Calculated properties

[DFT-r2SCAN] InBi2O4F (C2/m): atomic volume = 14.1 A^3/atom
[sX-LDA] Au2Si (Cmc21) (remark: doubtful: it includes the strain energy of another functional's geometry): relative energy vs. the Fm-3m polymorph = -28.32 meV/atom
[DFT-r2SCAN] SrCaAuCu (Amm2): DOS near E_F (about ±0.2 eV) = 0.540 states/eV per atom, mean Fermi velocity ⟨v_F⟩ = 4.970 10⁵ m/s, Drude plasma energy ħω_p averaged over directions = 4.263 eV, product of resistivity and electron mean free path, averaged over directions = 16.46 10⁻¹⁶ Ω m²
[DFT-HSE06] Al2AsBi (I-42d) (remark: doubtful: it includes the strain energy of another functional's geometry): E_f = -0.30 eV per atom
[DFT-PBEsol] rutile RuO2, +1% biaxial strain parallel to (110): DOS near E_F (about ±0.2 eV) = 0.587 states/eV per atom, Drude plasma energy ħω_p averaged over directions = 3.553 eV, product of resistivity and electron mean free path, averaged over directions = 12.06 10⁻¹⁶ Ω m², total energy per atom referenced to zero strain = 4.357 meV/atom, mean biaxial stress (tension positive) = 6.673 GPa [experiment: unstrained RuO2 (P42/mnm): plasma energy 5.22 eV (Drude term of Drude-Lorentz fit, bulk)]
[DFT-HSE06] Nb2Mg3O8 (C2/m): lowest zone-center optical phonon frequency (negative if imaginary) = 125.8 cm^-1
[WC] Ir2BaP2 (I4/mmm), keeping the BaIr2As2 lattice: DOS near E_F (about ±0.2 eV) = 0.580 states/eV per atom
[PBEsol+D3(BJ)] Mg3Rb2GeP4 (C222): E_f = -0.53 eV per atom